Computed values

formula & space group & system & method & remark & result & experimental value \\
\hline
LiTa$_{2}$ & P2$_{1}$/m, No. 11 & - & HSE06 & - & calculated E$_{gap}$ 0.00 eV & - \\
ordered In$_{0.8}$Ga$_{0.2}$P$_{0.6}$As$_{0.4}$ & R3m, No. 160 & +3% uniaxial strain along [11-20] & r²SCAN & - & energy difference ΔE with respect to the unstrained lattice 6.126 meV/atom; uniaxial stress (tension positive) 2.508 GPa & - \\
Al$_{3}$In$_{4}$P$_{4}$Sb$_{3}$ & R3m, No. 160 & - & r²SCAN & - & a-axis length 4.250 Å; unit cell dimension c 73.01 Å; volumetric mass density 4.490 g/cm^3; mean distance to the closest neighbouring atom 2.525 Å & - \\
wurtzite magnesium selenide & - & -1% biaxial strain in the (0001) plane & LDA & - & calculated E$_{gap}$ 2.41 eV & unstrained MgSe (zinc blende, F-43m): band gap 4.05 eV (300 K) \\
ZrS$_{2}$Br$_{2}$ & C2/m, No. 12 & -1% biaxial strain in the (001) plane & HSE06+D3 & - & longest S–X distance (X = first-shell neighbor) 2.036 Å; lattice strain Δd/d$_{0}$ of the (001) planes 0.552 % & - \\
ZnAu$_{2}$SiS$_{4}$ & Pmn2$_{1}$, No. 31 & -3.6% biaxial strain in the (001) plane & HSE06 & - & longest S–X distance (X = first-shell neighbor) 2.483 Å & - \\
ordered Ga$_{0.2}$Al$_{0.8}$P$_{0.2}$As$_{0.8}$ & Imm2, No. 44 & at 6 GPa & r²SCAN & - & V/N 20.9 A^3/atom & - \\
Ga$_{3}$CuAs$_{2}$Te$_{2}$ & P$\bar{4}$m2, No. 115 & +1% biaxial strain in the (110) plane, other dimensions held & r²SCAN & without LO-TO splitting & highest phonon wavenumber at q = 0 (without LO–TO splitting) 253 cm⁻¹ & - \\
Mg3Zn3S4Se2 & P3m1 & - & PBEsol & - & lowest q = 0 optical phonon frequency ν$_{opt}$ (minus sign if imaginary) 32.09 cm⁻¹; average electronic part of the relative permittivity 5.394; isotropic average of the lattice thermal conductivity tensor at 300 K 9.944 W/m·K; κ$_{L}$ (⊥ c, 300 K) 12.46 W/m·K; mean κ$_{lat}$ of the monoisotopic crystal at T = 300 K 10.34 W/m·K; zero-frequency electronic refractive index (directional average) 2.322 & - \\
SnTi$_{2}$ & Cmmm, No. 65 & - & SG4 & - & formation enthalpy -0.41 eV/atom & - \\
Ba2H2Br3Cl & Pm & - & r²SCAN & doubtful & harmonic average of the effective mass of holes over crystal directions 1.147 m0 & - \\
ordered Ta$_{0.5}$Nb$_{1.5}$Sn & Amm2, No. 38 & - & PBEsol & - & θ$_{D}$ from the mean sound velocity 363.3 K & - \\
PBiO5 & C2/c & - & PET-OMat-S (machine-learned potential) & - & V/N 14.5 A^3/atom & - \\
PdMn$_{3}$As & P$\bar{4}$m2, No. 115 & - & PBEsol & - & magnetic moment 0.00 μB per atom & - \\
yttrium hafnate & C2/m, No. 12 & - & HSE06 & - & average of the 6 shortest interatomic distances from the Y site 2.285 Å & - \\
ordered ScCuSTe$_{0.5}$Se$_{0.5}$ & Cm, No. 8 & - & HSE06 & - & V/N 21.1 A^3/atom & - \\